First-principles data

## CrSi2-type tantalum digermanide, +2.25% biaxial strain in the (0001) plane, other dimensions held
PW91 results
density of states within about 0.2 eV of the Fermi energy: 0.375 states/eV per atom
ΔE vs. the undeformed cell: 16.85 meV/atom
average in-plane stress (σxx + σyy)/2 (tensile > 0): 6.778 GPa

## Mg2CdZnSe4 in R-3m
DFT (PBE) results
electron effective mass: 0.22 mₑ

## ZrSi2N4 in Pm
GFN1-xTB (tight binding) results
computed band-gap energy: 1.30 eV

## InGaSb2 in P3m1
DFT-LDA results
remark: without LO-TO splitting
highest phonon wavenumber at q = 0 (without LO–TO splitting): 211 1/cm

## LiPbN in P42/mmc, at 6 GPa
PET-MAD-S 1.6 (machine-learned potential) results
wavenumber of the lowest-lying optical phonon at the Brillouin zone centre (negative if imaginary): -173.6 1/cm

## Sb2STe2 in R3m
PBE+D3(BJ) results
remark: without LO-TO splitting
highest phonon wavenumber at q = 0 (without LO–TO splitting): 210 1/cm

## Zr4Cr3N7 in C2/m
DFT (PBEsol) results
shortest bond length from Zr to its first coordination sphere: 2.158 Å
longest Zr bond length in the first coordination shell: 2.303 Å

## ZrSnSe4 in Cmmm
revTPSS results
density of states within about 0.2 eV of the Fermi energy: 0.166 states/eV per atom

## YScGaN3 in P3m1
r2SCAN meta-GGA results
computed minimum direct band gap: 2.236 eV

## monoclinic aluminium niobate, +2.4% uniaxial strain along [100]
HSE06@PBE results
computed minimum direct band gap: 5.838 eV

## willemite-II trisilicon tetranitride in I-43d
HSE06@PBE results
computed band-gap energy: 5.50 eV
measured: Si3N4 (amorphous): band gap 5.0 eV (approximate value)

## wurtzite SiGe in P63mc
r2SCAN meta-GGA results
formation enthalpy: 0.04 eV/atom

## ZrTa2Nb2N5 in R-3m
PET-OMat-S (machine-learned potential) results
wavenumber of the lowest-lying optical phonon at the Brillouin zone centre (negative if imaginary): 67.94 1/cm

## CuGaSTe in Pm
PET-OMat-S (machine-learned potential) results
remark: without LO-TO splitting
highest phonon wavenumber at q = 0 (without LO–TO splitting): 316 1/cm

## Mg3P in Pm-3m
PET-OMAD-S (machine-learned potential) results
average volume per atom: 18.7 Å³ per atom

## Pb3AsPO8 in R3m
vdW-DF-C09 results
electron effective mass: 0.57 mₑ

## Zn2Hg4S3Te3 in P3m1
PET-MAD-S 1.6 (machine-learned potential) results
remark: without LO-TO splitting
highest phonon wavenumber at q = 0 (without LO–TO splitting): 303 1/cm

## CoNiAl2 in P4/mmm, -2.4% biaxial strain in the (110) plane
DFT (PBE) results
net magnetization: 0.04 μ_B/atom

## TiGe2O6 in C222
PET-OMat-S (machine-learned potential) results
average volume per atom: 18.1 Å³ per atom

## Bi2RuFeO6 in R3, +1.6% uniaxial strain along [0001], other dimensions held
r2SCAN meta-GGA results
average nearest-neighbour interatomic distance: 2.079 Å
shortest bond length from Fe to its first coordination sphere: 1.976 Å
longest Fe bond length in the first coordination shell: 2.142 Å

## ScAlO3 in R3m, -1% uniaxial strain along [11-20]
rev-vdW-DF2 results
computed minimum direct band gap: 4.364 eV

## half-Heusler yttrium palladium bismuthide in F-43m
DFT (PBEsol) results
formation enthalpy: -0.98 eV/atom

## SnMoS4 in P-6m2
r2SCAN+D3(BJ) results
average volume per atom: 20.0 Å³ per atom

## Pb2HgZnS4 in Cm
MACE-MPA-0 (machine-learned potential) results
wavenumber of the lowest-lying optical phonon at the Brillouin zone centre (negative if imaginary): 15.06 1/cm